A Ru atom (bonded to 8 C, and to Si and Ge of the surface) of intact adsorbed RuCp2 on clean p(2×2)-reconstructed Si0.5Ge0.5(100) surface with asymmetric dimers (surface concentration Γ = 0.82 nm⁻²) was studied in HSE06 ΔSCF on r²SCAN+rVV10 geometries (remark: its lab check passed, but had no case like this; one random arrangement of the alloy; partly dissociated, with a bond stretched by over 18%; its calibration, in a metal, may not carry over; less sure for a transition metal in a compound), where its Ru 3d5/2 BE (vs. E_vac of the adsorbate-free surface, one-point calibration to experiment) equals 285.45 eV.
Within r2SCAN meta-GGA, a Ga atom (bonded to 4 O; to 5 O without the defect; 3.64 Å from the defect) at an O vacancy (charge +2; the missing O was bonded to 4 In; nearest metals In at 2.1 Å, In at 2.2 Å, In at 2.4 Å, In at 2.7 Å and In at 3.2 Å) in amorphous oxide of In and Ga in the atomic ratio 2:1 (remark: such values missed their lab check; a learned potential made the glass) is found to have a gallium-71 quadrupolar coupling C_Q of 25.8 MHz and a quadrupolar asymmetry of 0.76.
N on O's site (2.0 Å into the amorphous Ta2O5 from the electrode's outer plane; nearest its centre are N at 0.0 Å, Ti at 1.8 Å and Ta at 1.9 Å) in a stack of TiN(001)/a-Ta2O5/TiN(001) stack with 5.2 extra O atoms per nm² was studied in PBEsol on r²SCAN geometries (remark: atoms' shifts narrowly missed their lab check; one small model of the interface), where its defect-induced O 1s core-level binding-energy shift without final-state effects, for an individual atom 3.0 Å from the defect centre equals -0.06 eV, its defect-induced N 1s core-level binding-energy shift without final-state effects, for an individual atom 3.1 Å from the defect centre equals -0.13 eV, its defect-induced O 1s core-level binding-energy shift without final-state effects, for an individual atom 3.1 Å from the defect centre equals -0.04 eV, its defect-induced Ti 2p core-level binding-energy shift without final-state effects, for an individual atom 3.2 Å from the defect centre equals -0.01 eV, its defect-induced O 1s core-level binding-energy shift without final-state effects, for an individual atom 3.2 Å from the defect centre equals -0.16 eV and its defect-induced N 1s core-level binding-energy shift without final-state effects, for an individual atom 3.3 Å from the defect centre equals -0.11 eV.
Within G0W0@ωB97X-D3(BJ)//ωB97X-D3(BJ), gaseous ZrCl(NMe2) (name: chloro(dimethylamido)zirconium) (remark: not checked against measurements; a ground state's spin is unsure) is found to have a binding energy of occupied level 13, counted from the highest, with levels of like energy grouped of 23.3 eV, a binding energy of occupied level 14, counted from the highest, with levels of like energy grouped of 23.5 eV, a binding energy of occupied level 15, counted from the highest, with levels of like energy grouped of 27.5 eV, a binding energy of occupied level 16, counted from the highest, with levels of like energy grouped of 35.9 eV and a binding energy of occupied level 17, counted from the highest, with levels of like energy grouped of 36.8 eV.
Within LAK on r²SCAN geometries, a Ga atom (with a share of the trapped electrons; neighbours O at 1.90, 1.93, 2.12 and 2.31 Å; nearest metal Ga at 2.70 Å; 1.53 Å from the defect) at an O vacancy (charge 0; the missing O was bonded to 1 In and 2 Ga; nearest metals Ga at 1.5 Å, Ga at 1.6 Å, In at 2.3 Å, Zn at 2.9 Å and Zn at 2.9 Å) in amorphous In-Ga-Zn oxide (In:Ga:Zn = 1:2:1) (remark: such values missed their lab check; a learned potential made the glass) is found to have a gallium-71 quadrupolar coupling C_Q of 25.8 MHz and a quadrupolar asymmetry of 0.31.
an isolated Pd adatom on Ag(100) was studied in transition-state theory on RPBE with r²SCAN+rVV10's prefactor (remark: the same calculation in r2SCAN+rVV10 missed its lab check on barriers), where its per-path rate constant for hopping in the lowest-barrier direction at 25 °C equals 4.6 s⁻¹, its per-path rate constant for hopping in the lowest-barrier direction at 100 °C equals 1100 s⁻¹, its per-path rate constant for hopping in the lowest-barrier direction at 250 °C equals 560000 s⁻¹ and its per-path rate constant for hopping in the lowest-barrier direction at 400 °C equals 1.8e+07 s⁻¹.
A Zn atom (bonded to 4 O; 2.57 Å from the defect) at interstitial H (charge -1; as a hydroxyl; nearest metals Zn at 2.5 Å, Zn at 2.6 Å, In at 2.8 Å, Ga at 3.0 Å and In at 3.2 Å) in amorphous In-Ga-Zn oxide (In:Ga:Zn = 2:1:3) was studied in HSE06 on r²SCAN geometries (remark: such values missed their lab check; a learned potential made the glass; it may ionize in a larger cell; metals trap two of the electrons, and in HSE06 such forms are almost never as stable as charge +1; includes a lasting rearrangement of the glass; the sign means little, as η is near 1), where its zinc-67 quadrupolar coupling C_Q equals -23.6 MHz.
Within PBEsol on r²SCAN geometries, an extra Ru atom in hydrogenated amorphous silicon carbonitride (SiCN:H) with 21% H (mean over cells' lowest sites) (remark: not checked against measurements; the glass is a bond-switching model; charge or spin leaves the guest in some cells; the guest binds to a flaw of the glass in some cells; this method may prefer other sites; inside a band) is found to have an ε(3+/2+) − E_v of -1.13 eV.
HfH(NH2)F(ads) → HfH(NH2)(ads) + F(ads) on HfN(100) with mixed Hf/N termination was studied in RPBE//rev-vdW-DF2 (remark: this method puts whole depositions too far uphill), where its ΔE of reaction with adsorbates at infinite separation equals 0.17 eV.
Within B2GP-PLYP-D3(BJ)//ωB97X-D3(BJ), the gas-phase dissociative electron attachment e⁻ + V(SiMe3)Cl3 → V(SiMe3)Cl2 + Cl⁻ (remark: not checked against measurements; spin-contaminated) is found to have an E_th (thermochemical, 0 K) of 0.11 eV.
Si replacing Hf adjacent to W replacing Hf (Si_Hf–W_Hf) in monoclinic HfO2 (charge +1, spin 1/2, about C1 symmetry, nucleus: W with 7 O at 1.91 to 2.22 Å, part of the defect and with the most spin) was studied in HSE06 hybrid DFT, where its Voronoi spin population of the atom equals 0.753 electrons, its s-projected spin magnetization within the atom's PAW sphere equals 0.042 electrons, its p contribution to the site's PAW-sphere spin magnetisation equals 0.003 electrons and its atomic d spin population ρ_d (PAW sphere) equals 0.732 electrons.
Ca on Al's site next to interstitial Cu in alpha-Al2O3 (R-3c) (charge +1, spin 1/2, about C1 symmetry, nucleus: O with 4 Al at 1.93 to 2.10 Å and 1 Cu at 2.02 Å, 2.02 Å from the atom with the most spin) was studied in r²SCAN on HSE06 geometries (remark: in a test radical the isotropic part was over 25% off the all-electron value), where its ¹⁷O A_iso equals -13.5 MHz and its uniaxial hyperfine constant b of the oxygen-17 nucleus (A∥ = a + 2b) equals -7.43 MHz.
Within HSE06 hybrid DFT, a normal As-As bond close to the interface between Al2O3 and the As-terminated In0.5Ga0.5As(001) surface (1.2 Å into the In0.5Ga0.5As from interface 1, the upper As-terminated (001) face of In0.5Ga0.5As against Al2O3, total charge 0, reaction: among the atoms of As-As + HCl, a step that breaks As-As and As-H and forms As-As and As-H) (remark: one path at one site in one model; not checked against measurements) is found to have a relative energy of the initial state (zero: separated neutral site and HCl gas molecule) of -0.63 eV and an energy of the reaction-path end point relative to the neutral site and HCl at infinite separation of -1.39 eV.
the surface reaction Ta(CH3O)(NH2)(a) → Ta(CH3O)(NH)(a) + H(a) on the N termination of ε-TaN(10-11) was studied in rev-vdW-DF2 (remark: the barrier may be too low, as DFT didn't follow the whole path), where its length of the breaking N-H bond in the transition state equals 1.34 Å, its transition-state imaginary-mode wavenumber with immobile slab atoms, sign dropped equals 1298 cm-1, its q_Bader(ads) at the TS equals -0.03 e and its ZPVE correction to the forward barrier height equals -0.17 eV.
Within r2SCAN meta-GGA, an In atom (bonded to 6 O at 2.15 to 2.28 Å) in amorphous mixed oxide of indium, gallium and zinc in the atomic proportions 3:1:1 (sample 6, generated by quenching, no defect introduced) (remark: such values missed their lab check, which had only other elements; a learned potential made the glass) is found to have a ¹¹⁵In NQCC (C_Q) of -104 MHz and a quadrupolar asymmetry of 0.88.
the aqueous cleavage of the Hf-O bond of HfF3-OHf(OH)3 (a cluster model of HfO2) by HF (3 further explicit waters, etchant at 1 mol/L, a path on which the metal first binds the new group) was studied in ωB97M-V/SMD//B3LYP-D4 (remark: this method missed its lab check; the metal has fewer neighbors than in many solids, so may react far more easily than its film; the metal may hold too few waters; ωB97M-V's barriers on metals are below measured ones; forms with a further bridge, which can be much lower, were left out), where its Gibbs free energy barrier at 25 °C (largest rise from the reactants or any preceding minimum) equals 65.6 kJ mol⁻¹ and its log10 of the Eyring rate constant per bond (s⁻¹) at 25 °C and 1 M etchant equals 1.3.
Within HSE06 on r²SCAN geometries, phosphorus on the gallium sublattice at the As-core 30° Shockley partial dislocation in cubic AsGa (F-43m, #216) (Burgers vector 1/6⟨112⟩, line along ⟨110⟩, glide plane (111), core structure: glide set, with its core atoms paired along the line, one defect per 16.0 Å of line) (remark: not checked against measurements) is found to have a most stable charge state at the dislocation core with the Fermi level at mid-gap of 0.00 e, a lowest-formation-energy charge state in the bulk crystal, E_F at midgap of 2 e, a charge transition level ε(+2/0) at the dislocation core, relative to the bulk VBM of 0.33 eV, a charge transition level ε(0/-2) at the dislocation core, relative to the bulk VBM of 0.86 eV, an ε(+2/+1) − E_VBM in the bulk of 0.74 eV and an ε(+1/0) − E_VBM in the bulk of 0.89 eV.
sodium-doped tetragonal ZrO2 (space group P42/nmc) with Na on 6.25% of its cation sites and compensating vacancies on 4.69% of its O sites (σ = 0, single SQS configuration, Zr30Na2O61) was studied in r2SCAN meta-GGA (remark: the same calculation in r2SCAN+rVV10 missed its lab check; the tetragonal cell is distorted, and is tetragonal only on average), where its mean static k value at fixed strain equals 35.8, its smallest principal component of the clamped static dielectric tensor equals 22.9, its intermediate principal static dielectric constant at constant strain equals 35.9 and its highest principal static k value at fixed strain equals 48.6.
Within r2SCAN meta-GGA, cubic CoSi (P2_13, #198) (B20 structure, loaded in tension along [111] under uniaxial stress) is found to have a true stress σ at a tensile strain of 1% of 3.30 GPa, a true stress σ at a tensile strain of 2.5% of 7.92 GPa, a true stress σ at a tensile strain of 5% of 14.5 GPa, a true stress σ at a tensile strain of 7.5% of 20.0 GPa, a true stress σ at a tensile strain of 10% of 24.3 GPa and a true stress σ at a tensile strain of 12.5% of 27.6 GPa.
Within HSE06 on r²SCAN geometries, an O atom (bonded to 1 Ga and 3 Zn at 1.86 to 2.11 Å) in amorphous oxide of Ga and Zn in the atomic ratio 1:1 (sample 6, generated by quenching, no defect introduced) (remark: such values missed their lab check; a learned potential made the glass) is found to have a ¹⁷O C_Q of -2.99 MHz.
Cr replacing Al (Cr_Al) in cubic ordered Ga0.875Al0.125As (F-43m, #216) (chemically ordered alloy) was studied in DD-RSH-CAM (remark: may be too deep; this method missed its lab check on levels), where its ZPL energy for electron capture by the 0 charge state equals 1.27 eV, its reorganisation energy λ for electron capture by a centre of charge 0 equals 0.14 eV, its mean phonon energy ħω for electron capture at q = 0 equals 25 meV, its Huang–Rhys factor S (lower bound, electron capture, q = 0) equals 5.7, its classical barrier for electron capture by multiphonon emission at a center of charge 0 equals 2.20 eV and its emission maximum assuming radiative electron capture by a center of charge 0 equals 1.13 eV.
An F atom (bonded to Al of the surface; accepting an H bond from N) of reacted WF6 (split into F5H2NW (with NH2 from the slab, on N) and F (on Al)) on (10-10)-oriented AlN whose outermost Al atoms each carry one NH2 and whose outermost N atoms each carry one H (surface concentration Γ = 1.08 nm⁻²) was studied in r²SCAN ΔSCF on r²SCAN+rVV10 geometries (remark: not checked against measurements; other products may be lower), where its F 1s BE shift (reference: F attached to W in WF6 vapor) equals -4.34 eV, its initial-state component of the F 1s binding energy shift with respect to F bound to W in gaseous WF6 equals -3.71 eV and its final-state contribution to the F 1s core-level shift relative to F bonded to W in gas-phase WF6 equals -0.63 eV.
the reaction Ti(CH3)2Cp2* → Ti(cyclo[CCHCHCHCH])(CH3)2(Cp)* + H* on Si/Ti-terminated Ti5Si3(0001) was studied in rev-vdW-DF2 (remark: this method puts whole depositions too far uphill; the program warned about an electronic state; an adsorbate's ring lies on the surface, and has nearly left its metal), where its ΔE of reaction with adsorbates at infinite separation equals -1.57 eV.
An In atom (bonded to 5 O; 2.60 Å from the defect) at two interstitial H from a split H2 (charge 0; as one H on metal and a hydroxyl; the metals nearest to either H are In at 1.9 Å, In at 2.1 Å, In at 2.6 Å, In at 2.6 Å and In at 3.1 Å) in amorphous In2O3 was studied in LAK on r²SCAN geometries (remark: such values missed their lab check, which had only other elements; a learned potential made the glass; includes a lasting rearrangement of the glass), where its ¹¹⁵In NQCC (C_Q) equals -323 MHz.